| formula | symmetry | system | theory | ionization potential (IP) [eV] |
|---|---|---|---|---|
| LaO$_{2}$ | C2/m | (010) surface, 8.2 Å film | DFT-PBEsol | 3.70 |